DFT results

[HSE] CuAuSr₂ (space group R3m) (remark: doubtful: it includes the strain energy of another functional's geometry): E_form = -0.39 eV atom⁻¹
[TASK] SnCs₂Cl₂I₂ (space group I4/mmm): theoretical band gap Eg = 2.51 eV [expt.: optical gap = 2.62 eV (powder, diffuse reflectance)]
[r²SCAN] Li₄Cl₃Br (space group Pm-3m): volume = 17.7 Å³ per atom
[HSE] D022 niobium trialuminide (space group I4/mmm) (remark: doubtful: it includes the strain energy of another functional's geometry): E_form = -0.52 eV atom⁻¹
[GGA-PBEsol] GaInCu₂Te₄ (space group I-42m), +1% biaxial strain in the (001) plane: volume = 28.4 Å³ per atom
[PET-OMAD-S (machine-learned potential)] ZrOTe (space group P4/nmm): volume = 19.1 Å³ per atom
[rev-vdW-DF2] NaBa₂O₃ (space group Immm): electronic DOS in a window of about ±0.4 eV centered on the Fermi energy = 1.400 states/eV per atom
[HSE] Ge2N2O (space group Cmc21), +2% uniaxial strain along [010]: theoretical minimum direct band gap = 4.489 eV